Simulation summary

crystal, symmetry, system, theory, remark, result
LiScPb2O6, "R3, rhombohedral", -, TASK, -, theoretical band gap 1.83 eV
CuAgSb2Se4, "Pmn21, orthorhombic", keeping the CuAgSb2S4 lattice, B3LYP, -, theoretical band gap 1.45 eV
ordered Ga0.5Al0.5Bi, "Pmm2, orthorhombic", -, PET-OMAD-S (machine-learned potential), -, lowest optical phonon at the zone centre (negative if imaginary) 27.34 cm⁻¹
ordered Hf0.5Zr0.5W2, "F-43m, cubic", -, HSE06, -, density of states within about 0.2 eV of the Fermi level 0.316 states/eV per atom
V3Nb3Ge2Si, P-62m, spins alternating (0001) planes, OFR2, doubtful: it includes the strain energy of another functional's geometry, energy relative to the ferromagnetic start 83.16 meV per V atom
LiBiO3, R3c, -, PBEsol, -, hole mass (harmonic mean over directions) 1.956 m_e; shear modulus (Hill average) 66.57 GPa; Young's modulus (Hill average) 162.5 GPa; elastic constant C11 177.7 GPa; elastic constant C12 47.34 GPa
MgHg2F6, "P-31m, trigonal", -, mTASK, -, hole mass (harmonic mean over directions) 1.943 m_e
Ti4CuAl, "P4/mmm, tetragonal", +0.75% biaxial strain parallel to (110), PBEsol, -, "density of states within about 0.2 eV of the Fermi level 0.949 states/eV per atom; energy relative to the unstrained cell 0.736 meV/atom; mean in-plane stress, positive in tension 1.131 GPa"